crystal	system	theory	remark	result
amorphous SiO$_2$ with 4.1 OH per 100 Å² of surface	reaction O-[C3H9Si]* + MoOF4 → O-MoOF3* + [C3H9Si]F at a full inhibitor layer of (dimethylamino)trimethylsilane (bound by SiMe3(NMe2) + H* → SiC3H9* + C2H7N; 2.8 per nm²), 1.45 nm² cell	HSE06-D3(BJ)//r2SCAN+rVV10	not checked against measurements; an unconfirmed saddle; one patch of a glass that a learned potential made; the slab has a lower form	transition-state energy (relative to the separated reactants) 0.70 eV; activation barrier (from the adsorbed state) 1.25 eV
amorphous Si3N4 with 4.3 NH2 and 4.3 NH per nm²	reaction N-H* + Ru(acac)3 → N-Ru(acac)2* + Hacac (Ru(acac)3 = tris(acetylacetonato)ruthenium) at a full inhibitor layer of acetic acid (bound by AcOH + NH2* → C2H3O2* + NH3; 4.3 per nm²), less one molecule per cell,, 1.16 nm² cell	HSE06-D3(BJ)//r2SCAN+rVV10	not checked against measurements; from a constrained structure, not a true saddle; its edge-sharing tetrahedra may be unusually reactive; one patch of a glass that a learned potential made; the slab has a lower form	transition-state energy (relative to the separated reactants) 1.63 eV; activation barrier (from the adsorbed state) 2.86 eV; shift of the transition-state energy by the inhibitor (inhibited less uninhibited surface, each at its best site) 1.29 eV
pristine Ru(0001)	reaction [C5H6O2]H* + MoO2Cl2 → [C5H6O2]MoOCl2(OH)* at a full inhibitor layer of acetylacetone (enol) (bound by Hacac → C5H7O2* + ½ H2; 2.5 per nm²), 1.57 nm² cell	r2SCAN+rVV10	not checked against measurements	transition-state energy (relative to the separated reactants) -1.24 eV; reaction energy (from the separated reactants to the adsorbed products) -2.57 eV
fluorinated monoclinic HfO2(-111), with 18.3 F per nm²	ligand transfer F* + BCl3 → Cl* + BFCl2, which hands Cl to a top Hf atom (originally bonded to 5 F and 3 O; already with 2 Cl in place of as many F; already 2.8 Å from its original site), 1.31 nm² cell	ωB97M-V//r2SCAN+rVV10	r2SCAN+rVV10 missed its lab check on barriers; a higher saddle may lie on the way; other bonds change too; the saddle covers only a later part of the step; the starting surface has a lower form; the surface is metastable, as it has a lower form	transition-state energy (relative to the separated reactants) -0.75 eV
pristine W(110)	reaction Mo(NtBu)2(NMe2)2 → Mo(NtBu)2(NMe2)* + NMe2* (Mo(NtBu)2(NMe2)2 = bis(tert-butylimido)bis(dimethylamido)molybdenum) at a full inhibitor layer of pyridine (bound by pyridine → C5H4N* + ½ H2; 4.7 per nm²), 1.48 nm² cell	rev-vdW-DF2//r2SCAN+rVV10	not checked against measurements; a structure isn't fully relaxed; from a constrained structure, not a true saddle	transition-state energy (relative to the separated reactants) 6.78 eV; activation barrier (from the adsorbed state) 7.40 eV; shift of the transition-state energy by the inhibitor (inhibited less uninhibited surface, each at its best site) 11.52 eV
amorphous Al$_2$O$_3$ with 7.2 OH per 100 Å² of surface	reaction C5HF6O2* + H2 → Hhfac + H* at a full inhibitor layer of hexafluoroacetylacetone (enol) (bound by Hhfac + OH* → C5HO2F6* + H2O; 2.7 per nm²), 1.11 nm² cell	rev-vdW-DF2//r2SCAN+rVV10	r2SCAN+rVV10 missed its lab check on layers' densities and losses; one patch of a glass that a learned potential made; the slab has a lower form	transition-state energy (relative to the separated reactants) 1.66 eV; largest barrier from a minimum on the path itself 1.52 eV; reaction energy (from the separated reactants to the adsorbed products) 1.61 eV; reaction energy (from the separated reactants to the separated products) 1.93 eV; desorption energy of the gaseous product 0.32 eV